Simulation summary

Compound  Symmetry  System  Theory  Remark  Result
tetragonal Sr4Ga2C  I41/amd, #141  -  AM05  -  density of states within about 0.4 eV of the Fermi level 0.926 states/eV per atom
trigonal ZrSn3Se6Te2  P3m1, #156  keeping the ZrPt3Se6Te2 lattice  rev-vdW-DF2  -  density of states within about 0.4 eV of the Fermi level 0.374 states/eV per atom
tetragonal HfScIr2  P42/mmc, #131  +3.6% uniaxial deformation along [100]  DFT-HSE06  doubtful: the cells may differ in a second way, such as a distortion that only some of them made, so their differences needn't come from the stated change  density of states within about 0.4 eV of the Fermi level 0.410 states/eV per atom
cubic Au3SbO4  P-43n, #218  -  r2SCAN+rVV10  -  density of states within about 0.4 eV of the Fermi level 0.493 states/eV per atom
orthorhombic Mo2C  Pnma, #62  -  DFT-PBEsol  -  density of states within about 0.4 eV of the Fermi level 0.520 states/eV per atom
tetragonal MoMnAs  P4/nmm, #129  -1.5% uniaxial deformation along [100]  DFT-r2SCAN  -  density of states within about 0.4 eV of the Fermi level 0.563 states/eV per atom; largest spin moment on one atom 3.559 μB
monoclinic Mg4Bi3SbO14  C2/m, #12  -  DFT-r2SCAN  -  density of states within about 0.4 eV of the Fermi level 0.193 states/eV per atom
orthorhombic Ni3Sn2In  Cmcm, #63  -  DFT-r2SCAN  -  density of states within about 0.4 eV of the Fermi level 0.486 states/eV per atom